Calculated properties

According to r2SCAN, CaPbSn2Te3S in C2/m has a mean distance from Te to its 6 nearest neighbours of 3.159 Å and a mean distance from S to its 6 nearest neighbours of 3.160 Å.
At the vdW-DF3-opt1 level, the (010) surface of CsSnFBr2 in P21/m (10.9 Å film) shows an electron affinity of 2.90 eV.
According to PBEsol, the (100) surface of AlTiTaO6 in P42nm (9.2 Å film) has an electron affinity of 5.43 eV.
According to HSE06, Rb₂PdF₃Br in No. 38 has a calculated band gap of 3.16 eV.
According to PBEsol, the (001) surface of Ta5Sb4 in I4/m (3.5 Å film) has a surface energy of 1.75 J/m².
At the r2SCAN+rVV10 level, Co substituting for Fe in Fe3Ga in Pm-3n (1 in 24) shows a substitution energy of -0.17 eV.
At the SevenNet-l3i5 (machine-learned potential) level, Ag₂Cu₃In in No. 8 shows a shear modulus (Hill average) of 16.59 GPa, a Young's modulus (Hill average) of 47.19 GPa, a Poisson's ratio (Hill average) of 0.422, a longitudinal speed of sound in a polycrystal of 3.656 km/s, a transverse speed of sound in a polycrystal of 1.340 km/s and an elastic Debye temperature of 181.2 K.
According to HSE06, the (101̄0) surface plane of Sc₃Ru₃BP₂ in No. 189 (t_film = 11.3 Å) has a density of states within about 0.2 eV of the Fermi level of 0.322 states/eV per atom.
According to LDA, a neutral zirconium vacancy (V_Zr) in ZrTiSe₂Te₂ in No. 156 (periodic cell with 24 atoms) has a density of states within about 0.4 eV of the Fermi level of 0.441 states/eV per atom.
According to r2SCAN, silicon on the gallium site (Si_Ga) in GaAl₃N₃P in No. 6 (1 of 4 replaced) has a lattice constant a of 5.342 Å, a lattice constant b of 3.312 Å, a lattice constant c of 5.707 Å, a mean distance from the doped site to its 4 nearest neighbours of 1.884 Å and a change in volume per atom of -0.454 %.
At the PBEsol level, chromium on the nickel site (Cr_Ni) in Ni₂VPO₇ in No. 8 (1 of 6 replaced) shows a substitution energy of -2.53 eV.
At the r2SCAN level, the (110) surface of CoCu8 in I4/mmm (10.6 Å film) shows a mean distance to the nearest neighbour of 2.503 Å, a distance between the film's outermost nuclei of 8.852 Å and a shortest distance between two atoms of 2.484 Å.
According to r2SCAN, Ru₂NiCu₅ in No. 156 has a lowest optical phonon at the zone centre (negative if imaginary) of 43.04 cm⁻¹.
According to optB88-vdW, scandium on the zirconium site (Sc_Zr) in Zr₂WTiTe₈ in No. 2 (1 of 6 replaced) has a density of states within about 0.4 eV of the Fermi level of 0.536 states/eV per atom.
At the HSE06 level, LaCu2InO4 in P-3m1 shows a formation energy of -1.72 eV per atom.
At the r2SCAN level, a neutral palladium vacancy (V_Pd) in Ca₄Pd₂Au in No. 166 (28-atom cell, μi = μi(pure element)) shows a formation energy of 1.60 eV.
According to PBEsol, the (110) surface of Mg2ZrRh in P4mm (6.9 Å film) has a work function of 3.86 eV.
According to WC, HfTiS₄ in No. 74 (remark: doubtful: it includes the strain energy of another functional's geometry) has a formation energy of -1.46 eV per atom.
At the PET-OMat-S (machine-learned potential) level, neutral chromium on the copper site (Cr_Cu) (next to 12 Cu) in CrCu₇ in No. 225 (32-atom supercell, Cu-rich conditions) shows a formation energy of -0.07 eV.
According to PBEsol+SOC, U₂MoWB₈ in No. 38 has a density of states within about 0.4 eV of the Fermi level of 0.805 states/eV per atom and a largest orbital moment on one atom, in size of 0.356 μB.
According to HSE06, gallium on the indium site (Ga_In) (site 3 of 3) in In₇Te₁₀ in No. 155 (1 of 14 replaced) has a calculated widest gap near the Fermi level of 1.657 eV and a calculated gap between filled and empty levels of 1.657 eV.
According to r2SCAN+rVV10, a neutral oxygen vacancy (V_O) (site 1 of 3) in BaMnAs₂O₈ in No. 12 (periodic cell with 36 atoms) (remark: not the ground state) has a net spin moment of the cell of 9 μB and a largest spin moment on one atom of 3.217 μB.
At the HSE06 level, neutral oxygen in an interstitial position (Oᵢ) in Rh₃CoAl₄ in No. 123 (32-atom cell, μi = μi(pure element)) (remark: doubtful: it includes the strain energy of another functional's geometry) shows a formation energy of 1.17 eV.
At the HLE16 level, a neutral tin vacancy (V_Sn) (site 1 of 4) in SnSi₂ in No. 6 (periodic cell with 24 atoms) shows a calculated gap between filled and empty levels of 0.000 eV.